| Crystal | Space group | Case | Theory | Mean nearest-neighbour (NN) spacing [Å] | Thickness between the outermost atoms [Å] | Average layer-to-layer distance [Å] |
|---|---|---|---|---|---|---|
| BiTeI | P3m1 | sheet, 2 monolayers | PBE+D3(BJ) | 3.115 | 10.69 | 6.877 |